Calculated properties

Ba2In2SnBi4 [C2/m] by r2SCAN+rVV10 -> quadrupole coupling size (In) 159 MHz, highest NQR line (In) 25.1 MHz, field gradient Vzz (Sn) -11.4 ×10²¹ V/m², field gradient's asymmetry (Sn) 0.25
Ca2Sn2Bi3 [C2/m, no. 12] by r2SCAN+rVV10 -> bulk modulus 38 GPa
K4HI2Cl [P2/m, no. 10] by r2SCAN+rVV10 -> electrons per atom (filled shells, Cl 3p) 5.8, band centre from the valence band top (filled shells, Cl 3p) -2.57 eV
V4CrAl [C2/m] by DFT-r2SCAN -> bulk modulus 119 GPa
Pd2SBr2 [I41/amd, no. 141] by r2SCAN+rVV10 -> electron density of states mass 2.8 m_e, effective density of conduction states at 300 K 1.2e+20 per cm³, distance to the next conduction band 0.65 eV, hole mass 1.1 m_e, hole density of states mass 2.2 m_e, effective density of valence states at 300 K 8.1e+19 per cm³
La5CoAg [C2/c, no. 15] by DFT-r2SCAN -> mean Bader charge (La) 0.66 e, mean Bader charge (Co) -1.67 e, mean Bader charge (Ag) -1.62 e
spinel ZnMn2O4 by r2SCAN+U -> electron effective mass 1.20 m_e
LaPd3Ge [Cmcm, no. 63] by DFT-r2SCAN -> electrons per atom (filled shells, Ge 4s) 1.4, band centre from the Fermi level (filled shells, Ge 4s) -9.32 eV, electrons per atom (filled shells, Ge 4p) 2.8, band centre from the Fermi level (filled shells, Ge 4p) -3.54 eV
NASICON-type Li3In2(PO4)3 [R-3, no. 148] by DFT-r2SCAN -> electrons per atom (filled shells, In 5s) 0.5, band centre from the valence band top (filled shells, In 5s) -6.24 eV, electrons per atom (filled shells, In 5p) 0.8, band centre from the valence band top (filled shells, In 5p) -4.61 eV, electrons per atom (filled shells, P 3p) 1.1, band centre from the valence band top (filled shells, P 3p) -4.78 eV
TlCuSb2S4 [Cmcm, no. 63], recoil-free γ-ray resonance absorption by antimony-121 by DFT-r2SCAN -> isomer shift against InSb (Sb) -7.93 mm/s, quadrupole coupling (Sb) 1.70 mm/s, field gradient Vzz (Sb) -3.88 ×10²¹ V/m², field gradient's asymmetry (Sb) 0.05
BaLaAgTeS2 [Cmcm, no. 63] by r2SCAN+rVV10 -> field gradient Vzz (Ag) 3.43 ×10²¹ V/m², field gradient's asymmetry (Ag) 0.22, field gradient Vzz (Ba) -4.96 ×10²¹ V/m², field gradient's asymmetry (Ba) 0.38, quadrupole coupling size (Ba) 28.3 MHz, highest NQR line (Ba) 14.5 MHz
rock-salt RbCl [Fm-3m] by r2SCAN+rVV10 -> mean Bader charge (Rb) 0.85 e, mean Bader charge (Cl) -0.85 e